Calculated properties

When MnNb$_2$S$_4$ [Pnnm, No. 58] is calculated with HSE06+D3, the energy of formation is -1.4 eV/atom.